Computed values

Hf2Zr2WC5 (R3m), Na substituting for Hf (site 2 of 2), 1 in 6 by optB88-vdW (remark: doubtful: it includes the strain energy of another functional's geometry) → ΔE_sub 6.94 eV
Fr2CdSe2 (Ibam), Hg substituting for Cd, 1 in 6 by PBEsol → ΔE_sub 0.67 eV
C15 TaV2 (Fd-3m), Sb substituting for Ta, 1 in 8 by r2SCAN+SOC → ΔE_sub 0.34 eV
Nb13Rh3 (Amm2, no. 38), rhodium-site gold (next to 12 Nb and 2 Rh), 1/6 substitution by r²SCAN → ΔE_sub 0.72 eV
Au2Ni (I4/mmm, no. 139), gold-site platinum, 1/18 substitution by r2SCAN+rVV10 (remark: doubtful: it includes the strain energy of another functional's geometry) → ΔE_sub -0.20 eV
MoPdTi2 (P4/mmm, no. 123), molybdenum-site hafnium, 1/8 substitution by SevenNet-0 (machine-learned potential) → ΔE_sub 1.21 eV
HfSn3S5Se3 (Cm), I substituting for Se (site 2 of 3), 1 in 6 by PBEsol → ΔE_sub -0.26 eV
GaInP2 (P-4m2, no. 115), gallium-site aluminum (site 3 of 3), 1/8 substitution by MACE-MPA-0 (machine-learned potential) → ΔE_sub -0.40 eV